- ScNbCo2Bi2 in Pmn2_1, electrons in the conduction band: r2SCAN + spin-orbit coupling (remark: The undoped crystal's own electrons and holes change the coefficient by 10 μV/K or more up to 10¹⁸ per cm³ at 600 K and up to 10¹⁹ at 900 K, and the second set's often at heavier doping and lower temperature too. Those values hang on the gap, and on giving electrons and holes the same relaxation time. HSE06 gives these bands a gap of 1.01 eV) highest power factor over relaxation time (300 K) 16 ×10¹⁰ W/(m K² s), highest power factor over relaxation time (600 K) 37 ×10¹⁰ W/(m K² s), highest power factor over relaxation time (900 K) 50 ×10¹⁰ W/(m K² s)
- Ag6MnF12 in R-3: r2SCAN+U percent change of axes for 1 percent of volume (a) 0.35, percent change of axes for 1 percent of volume (c) 0.30
- HfGa2-type TiAl2, at 600 K: r2SCAN meta-GGA (remark: metallic, and in good metals electrons carry most of the heat; by r2SCAN, their part is 43 W/(m K) at 300 K; the lattice part leaves out scattering by electrons, so may be too high) lattice thermal conductivity 10 W/(m K), isotopically pure lattice thermal conductivity 10 W/(m K), lattice thermal conductivity in 100 nm grains 8.4 W/(m K), lattice thermal diffusivity 4.0 mm²/s, isochoric heat capacity 2.54 MJ/(m³ K), heat capacity weighted anharmonic linewidth percent of frequency 0.82
- BaSrAg2As2 in P-3m1: r2SCAN + spin-orbit coupling (remark: The undoped crystal's own electrons and holes change the coefficient by 10 μV/K or more up to 10¹⁸ per cm³ at 600 K and up to 10¹⁹ at 900 K, and the second set's often at heavier doping and lower temperature too. Those values hang on the gap, and on giving electrons and holes the same relaxation time. r2SCAN usually makes a gap too narrow. HSE06 gives these bands a gap of 0.52 eV) undoped carriers of each sign (300 K) 6.7e+15 per cm³, undoped carriers of each sign (600 K) 8.7e+17 per cm³, undoped carriers of each sign (900 K) 6.6e+18 per cm³